Calculated properties

Compound	System	Functional	Remark	Ground-state q_Bader(W) [e]	W Bader charge (core-hole state, incl. hole charge) [e]
clean (110) surface of tungsten	surface W atom (bonded to 10 W, and to F of the adsorbate; level with the adsorbate-free surface's top heavy atom; one of 3 alike) beside reacted HF (split into F (on W) and H (on W)), coverage 0.88 per nm²	r2SCAN on r2SCAN+rVV10 geometries	other products may be lower	0.11	-0.43